* orthorhombic PdCu2Au2 (space group Cmc2_1): DFT-r2SCAN resistivity times mean free path along worst axis 12.0 ×10⁻¹⁶ Ω m²